Calculated properties

Q: What does ωB97M-V//ωB97X-D3(BJ) give for gaseous Ni(CO)3(PMe3) (name: tricarbonyl(trimethylphosphine)nickel) (remark: not checked against measurements; the double hybrid and the other functionals disagree; the ion is at best metastable; a dipole-bound anion wouldn't show in this basis)?
A: The adiabatic electron affinity is -0.56 eV.

Q: What does B2GP-PLYP-D3(BJ)//ωB97X-D3(BJ) give for gaseous Ti(NMe2)(OH)2 (name: (dimethylamido)dihydroxotitanium) (remark: not checked against measurements; a ground state's spin is unsure)?
A: The adiabatic electron affinity is 0.06 eV and the anion vertical detachment energy is 0.61 eV.

Q: What does PBE0-D3(BJ)//ωB97X-D3(BJ) give for gaseous TeO2Cl2 (name: dichlorodioxotellurium) (remark: this method's mean absolute error is over its lab check's limit)?
A: The adiabatic electron affinity is 3.52 eV.

Q: What does PBE0-D3(BJ)//ωB97X-D3(BJ) give for gaseous GeH2(OMe)2 (name: dimethoxygermane) (remark: not checked against measurements; the ion is at best metastable)?
A: The adiabatic electron affinity is -0.32 eV and the anion vertical detachment energy is 1.71 eV.

Task: estimate the PBE0-D3(BJ)//ωB97X-D3(BJ) result for gaseous ZnO (name: zinc monoxide) (remark: this method's mean absolute error is over its lab check's limit; the neutral has a lower form).
Answer: adiabatic electron affinity 2.20 eV

Q: What does ωB97M-V//ωB97X-D3(BJ) give for gaseous BF2(NCMe) (name: (acetonitrile)difluoroboron) (remark: not checked against measurements)?
A: The adiabatic electron affinity is 1.10 eV.

Q: What does r²SCAN-D4//ωB97X-D3(BJ) give for gaseous NbMe2 (name: dimethylniobium) (remark: not checked against measurements; a ground state's spin is unsure)?
A: The adiabatic electron affinity is 0.70 eV and the anion vertical detachment energy is 0.87 eV.

Task: estimate the PBE0-D3(BJ)//ωB97X-D3(BJ) result for gaseous C3F3 (name: trifluoropropargyl radical) (remark: this method's mean absolute error is over its lab check's limit).
Answer: adiabatic electron affinity 1.87 eV

Task: estimate the PBE0-D3(BJ)//ωB97X-D3(BJ) result for gaseous Zn(NEtMe)2 (name: bis(ethylmethylamido)zinc) (remark: not checked against measurements; the ion is at best metastable).
Answer: adiabatic electron affinity -0.07 eV and anion vertical detachment energy 1.09 eV

Task: estimate the ωB97M-V//ωB97X-D3(BJ) result for gaseous HfCl3(SMe2) (name: trichloro(dimethyl sulfide)hafnium) (remark: not checked against measurements; a ground state's spin is unsure).
Answer: adiabatic electron affinity 0.73 eV

Task: estimate the ωB97M-V//ωB97X-D3(BJ) result for gaseous LaEtCl (name: chloro(ethyl)lanthanum) (remark: not checked against measurements).
Answer: adiabatic electron affinity (the anion is rearranged) 0.93 eV

Q: What does PBE0-D3(BJ)//ωB97X-D3(BJ) give for gaseous (SiMeCl2)2 (name: 1,1,2,2-tetrachloro-1,2-dimethyldisilane) (remark: this method's mean absolute error is over its lab check's limit)?
A: The adiabatic electron affinity is 0.66 eV.

Q: What does ωB97M-V//ωB97X-D3(BJ) give for gaseous GeCl2(NHtBu) (name: (tert-butylamido)dichlorogermanium) (remark: not checked against measurements)?
A: The adiabatic electron affinity is 3.14 eV.

Q: What does r²SCAN-D4//ωB97X-D3(BJ) give for gaseous SiClBr3 (name: tribromochlorosilane) (remark: not checked against measurements)?
A: The adiabatic electron affinity is 1.31 eV and the anion vertical detachment energy is 2.92 eV.

Q: What does B2GP-PLYP-D3(BJ)//ωB97X-D3(BJ) give for gaseous Hf(OMe)4 (name: tetramethoxohafnium) (remark: not checked against measurements; the ion is at best metastable)?
A: The adiabatic electron affinity is -0.82 eV and the anion vertical detachment energy is 1.02 eV.

Q: What does B2GP-PLYP-D3(BJ)//ωB97X-D3(BJ) give for gaseous ZrF2(OH)2 (name: difluorodihydroxozirconium) (remark: not checked against measurements; the ion is at best metastable; a dipole-bound anion wouldn't show in this basis)?
A: The adiabatic electron affinity is -0.13 eV.